## hcp Er
HSE results
remark: 4f moments left out
Er spin moment: 0.38 μ_B
experiment: ordered moment = 9 μB (hcp, for Er, neutron diffraction)